Within DFT (LDA), AuPt [P-6m2, hexagonal] is found to have an E_form of 0.05 eV atom⁻¹.
MoTiSe4 [P-6m2, hexagonal] was studied in PBE+D3(BJ), where its E_form equals -0.82 eV atom⁻¹.
Within optB88-vdW, VGeSi [F222, orthorhombic] (remark: doubtful: it includes the strain energy of another functional's geometry) is found to have an E_form of -0.14 eV atom⁻¹.
Pb2CSn [P63mc, hexagonal] was studied in DFT (PBE), where its E_form equals 0.83 eV atom⁻¹.
Zr3Hf3O2 [P321, trigonal] ((1+1) SL) was studied in revTPSS (remark: doubtful: it includes the strain energy of another functional's geometry), where its E_form equals -1.44 eV atom⁻¹.
Within DFT (r2SCAN), BiInCuPd [P3m1, trigonal] is found to have an E_form of -0.17 eV atom⁻¹.
Within PET-OMat-S (machine-learned potential), Hf2TiCrN4 [P-3m1] (1 + 1 superlattice) is found to have an E_form of -1.21 eV atom⁻¹.
AlGaAg2Se4 [I-4, tetragonal] was studied in PBE+D3 (remark: doubtful: it includes the strain energy of another functional's geometry), where its E_form equals -0.56 eV atom⁻¹.
Within WC, HfZrV4 [Pmma] (2 + 2 superlattice) (remark: doubtful: it includes the strain energy of another functional's geometry) is found to have an E_form of 0.04 eV atom⁻¹.
Within DFT (PBEsol), NiPtSi [F-43m, cubic] is found to have an E_form of -0.60 eV atom⁻¹.
CoCuAs2P2 [P-1] (2 + 2 superlattice) was studied in DFT (PBE), where its E_form equals -0.15 eV atom⁻¹.
Within DFT (PBEsol), Al2Pt2SrBa [Pmm2, orthorhombic] ((2+2) SL) is found to have an E_form of -0.70 eV atom⁻¹.